Simulation summary

Co2MoNi (I-4m2, #119); r²SCAN; volume: 11.7 Å³ per atom
BeGeLiNaSe4 (I-4, #82), -1% uniaxial strain parallel to [001]; PBEsol; volume: 22.6 Å³ per atom
GaB2NSb2 (P3m1); LDA; volume: 15.6 Å³ per atom
In3Ga2BP6 (P3m1); PBEsol; volume: 21.3 Å³ per atom